crystal; space group; theory; remark; bulk modulus B [GPa]
MgCd2S2Te; Cm; DFT-r2SCAN; -; 52
Cu3FeZr4; P4/mmm, tetragonal; PET-OMat-S (machine-learned potential); -; 116
Li4Rb3CsSi2O8; P1, triclinic; SevenNet-0+D3(BJ) (machine-learned potential); -; 49
Co3FeMo; P1, triclinic; DFT-PBEsol; doubtful: it relaxed to a cell whose proportions differ from the given one's by over 8%; 232
GaAlPt4; Pmc21, orthorhombic; SevenNet-l3i5 (machine-learned potential); -; 195
TiHf4C2N3; Immm, orthorhombic; SevenNet-l3i5 (machine-learned potential); -; 251
Ag2CaBa2S4; C2/m, monoclinic; DFT-PBEsol; -; 56
Zn2HgS3; R3m, rhombohedral; SevenNet-0 (machine-learned potential); -; 59
Zr2PdAl3; P63/mmc; DFT-PBEsol; -; 133
HfAgZn; P-62m; DFT-r2SCAN; -; 118
Sc8As4S3; C2/m; MACE-MPA-0 (machine-learned potential); -; 79
SnAg2RaSe4; I222, orthorhombic; DFT-PBEsol; -; 32